formula & symmetry & system & theory & theoretical minimum direct band gap [eV] & observed \\
\hline
Al1 Ga1 In4 Se3 Te3 & - & sheet, -1.5% equibiaxial in-plane strain & PBE & 1.865 & - \\
BaZnF4 & R-3m & - & HSE06@PBE & 6.531 & - \\
H3 Lu1 O3 & P6_3 & - & PBE & 3.988 & - \\
Al4 Mg3 N8 Zn3 & C2 & ε = +3% along [010], all other strain components zero & GLLB-SC & 3.254 & - \\
t-ZrO2 & - & under biaxial strain of -1.5% in the (110) plane & GW (G0W0@PBE) & 5.505 & ZrO2 (tetragonal, P42/nmc): smallest direct gap = 5.87 eV (film, nanostructure, 5 nm layers in Al2O3 nanolaminate, Al2O3 absorption subtracted, optical transmission and reflection) \\
O6 Pb2 Sn1 Ti1 & P4mm & at 3 gigapascals & HSE06 & 3.244 & - \\
corundum-type Rh2O3 & - & - & HSE06@PBE & 2.164 & Rh2O3 (III, Pbca): band gap = 1.2 eV \\
ST12 Ge & - & - & HSE06@PBE & 0.668 & - \\